First-principles data

With DFT-r2SCAN, we obtain for monoclinic Ba₂Pt₂Sn in C2/c an EFG Vzz (Pt) of 33.0 ×10²¹ V/m² and a Pt quadrupolar asymmetry parameter ηQ of 0.32.
With DFT-r2SCAN, we obtain for hexagonal Y₅Ga₃ in P6₃/mcm an EFG Vzz (Ga) of 7.04 ×10²¹ V/m², a Ga quadrupolar asymmetry parameter ηQ of 0.20, a Ga quadrupolar coupling magnitude of 29.1 MHz and a highest pure quadrupole resonance frequency of gallium of 14.7 MHz.
With DFT-r2SCAN, we obtain for Ca5Pd2Pt in I4/mcm an EFG Vzz (Pt) of -7.53 ×10²¹ V/m² and a Pt quadrupolar asymmetry parameter ηQ of 0.00.
With DFT-r2SCAN, we obtain for Y10Mg3Ru in P63/mmc an EFG Vzz (Mg) of -0.38 ×10²¹ V/m², a Mg quadrupolar asymmetry parameter ηQ of 0.12, a Mg quadrupolar coupling magnitude of 1.83 MHz, a highest pure quadrupole resonance frequency of magnesium of 0.549 MHz, an EFG Vzz (Ru) of 10.2 ×10²¹ V/m² and a Ru quadrupolar asymmetry parameter ηQ of 0.07.
Calculations on tetragonal La₆Ir₄Pd in I4̄2m with DFT-r2SCAN yield an EFG Vzz (Ir) of -18.0 ×10²¹ V/m², an Ir quadrupolar asymmetry parameter ηQ of 0.40, an Ir quadrupolar coupling magnitude of 356 MHz and a highest pure quadrupole resonance frequency of iridium of 182 MHz.
Calculations on monoclinic Ag₂HgSiTe₂Se₂ in C2 with r²SCAN+rVV10 yield an EFG Vzz (Hg) of 25.7 ×10²¹ V/m², a Hg quadrupolar asymmetry parameter ηQ of 0.88, a Hg quadrupolar coupling magnitude of 240 MHz and a highest pure quadrupole resonance frequency of mercury of 135 MHz.
Calculations on Ba5Ir2O10 in C2221 with DFT-r2SCAN yield an EFG Vzz (Ir) of 31.2 ×10²¹ V/m², an Ir quadrupolar asymmetry parameter ηQ of 0.18, an Ir quadrupolar coupling magnitude of 615 MHz and a highest pure quadrupole resonance frequency of iridium of 309 MHz.
With DFT-r2SCAN, we obtain for La8Ru2C in C2/m an EFG Vzz (Ru) of -9.60 ×10²¹ V/m², a Ru quadrupolar asymmetry parameter ηQ of 0.19, a Ru quadrupolar coupling magnitude of 107 MHz, a highest pure quadrupole resonance frequency of ruthenium of 31.8 MHz, an EFG Vzz (C) of 0.18 ×10²¹ V/m² and a C quadrupolar asymmetry parameter ηQ of 0.06.
With r²SCAN+U+rVV10, we obtain for triclinic RbHg₂TiBr₈ in P1̄ an EFG Vzz (Hg) of -31.5 ×10²¹ V/m² and a Hg quadrupolar asymmetry parameter ηQ of 0.60.
Calculations on LaPt2Ge in Pnma with DFT-r2SCAN yield an EFG Vzz (Pt) of -21.9 ×10²¹ V/m² and a Pt quadrupolar asymmetry parameter ηQ of 0.68.
With r²SCAN+rVV10, we obtain for PtPb3Bi in P42/mnm an EFG Vzz (Pt) of -13.0 ×10²¹ V/m², a Pt quadrupolar asymmetry parameter ηQ of 0.57 and a Bi quadrupolar asymmetry parameter ηQ of 0.26.
With DFT-r2SCAN, we obtain for Zr4PtAu3 in Cm an EFG Vzz (Pt) of -6.38 ×10²¹ V/m² and a Pt quadrupolar asymmetry parameter ηQ of 0.54.